Compound  Case  Method  Remark  Result
amorphous InGaO_x (In/Ga = 1/2)  O atom (bonded to 1 In and 3 Ga; 3.38 Å from the defect) at an O vacancy (charge 0; the missing O was bonded to 3 In and 1 Ga; nearest metals In at 1.7 Å, Ga at 2.1 Å, In at 2.3 Å, In at 2.4 Å and Ga at 3.0 Å)  HSE06 on r2SCAN geometries  such values missed their lab check; a learned potential made the glass  quadrupole coupling C_Q of ¹⁷O 1.96 MHz
amorphous oxide with a metal composition of In:Ga:Zn = 1:4:1  O atom (bonded to 1 In and 2 Ga; 3.75 Å from the defect) at interstitial H (charge -1; as H on metal; nearest metals Zn at 1.7 Å, Zn at 1.7 Å, Ga at 2.6 Å, Ga at 3.1 Å and In at 3.3 Å)  DFT-r2SCAN  such values missed their lab check; a learned potential made the glass; usually not the lowest form at this charge  quadrupole coupling C_Q of ¹⁷O 5.23 MHz; field-gradient asymmetry η 0.11
amorphous GaZnO_x (Ga/Zn = 1/1)  O atom (bonded to 3 Ga; 3.13 Å from the defect) at an O vacancy (charge +2; the missing O was bonded to 2 Ga and 1 Zn; nearest metals Ga at 1.7 Å, Ga at 2.0 Å, Zn at 2.3 Å, Ga at 2.6 Å and Ga at 2.7 Å)  DFT-r2SCAN  such values missed their lab check; a learned potential made the glass  quadrupole coupling C_Q of ¹⁷O 6.12 MHz; field-gradient asymmetry η 0.17
amorphous In-Ga-Zn oxide (In:Ga:Zn = 1:2:1)  O atom (bonded to 1 In, 1 Ga and 2 Zn; 2.85 Å from the defect) at interstitial H (charge +1; as a hydroxyl; nearest metals Ga at 2.4 Å, Zn at 2.6 Å, Ga at 2.7 Å, Ga at 3.3 Å and In at 3.4 Å)  HSE06 on r2SCAN geometries  such values missed their lab check; a learned potential made the glass  quadrupole coupling C_Q of ¹⁷O 3.13 MHz
amorphous oxide with a metal composition of In:Ga:Zn = 3:1:1  O atom (bonded to 4 In; 2.95 Å from the defect) at interstitial H (charge +1; as a hydroxyl; nearest metals Zn at 2.3 Å, Zn at 2.5 Å, In at 2.6 Å, In at 2.8 Å and In at 2.8 Å)  HSE06 on r2SCAN geometries  such values missed their lab check; a learned potential made the glass; includes a lasting rearrangement of the glass  quadrupole coupling C_Q of ¹⁷O 2.07 MHz
amorphous In-Ga-Zn oxide (In:Ga:Zn = 1:3:6)  O atom (neighbours Ga at 1.86 Å (which has 4 O), Zn at 1.99 Å (4 O), Zn at 2.02 Å (3 O), Zn at 2.03 Å (5 O); 2.54 Å from the defect) at an O vacancy holding one H (charge +1; as H on metal; the missing O was bonded to 1 In, 1 Ga and 2 Zn; nearest metals Zn at 1.9 Å, Zn at 2.0 Å, Ga at 2.4 Å, In at 2.4 Å and Zn at 2.9 Å)  LAK on r2SCAN geometries  such values missed their lab check; a learned potential made the glass  quadrupole coupling C_Q of ¹⁷O -1.78 MHz; field-gradient asymmetry η 0.84
amorphous InGaO_x (In/Ga = 1/5)  O atom (bonded to 1 In and 2 Ga; 2.52 Å from the defect) at interstitial H (charge -1; as H on metal; nearest metals In at 1.7 Å, Ga at 2.3 Å, Ga at 2.7 Å, Ga at 2.9 Å and Ga at 3.0 Å)  LAK on r2SCAN geometries  such values missed their lab check; a learned potential made the glass; usually not the lowest form at this charge; includes a lasting rearrangement of the glass; the sign means little, as η is near 1  quadrupole coupling C_Q of ¹⁷O -4.84 MHz
amorphous In-Ga-Zn oxide (In:Ga:Zn = 3:2:1)  O atom (bonded to 1 In and 2 Ga at 1.91 to 2.26 Å), defect-free, quenched sample 8  LAK on r2SCAN geometries  such values missed their lab check; a learned potential made the glass  quadrupole coupling C_Q of ¹⁷O 5.38 MHz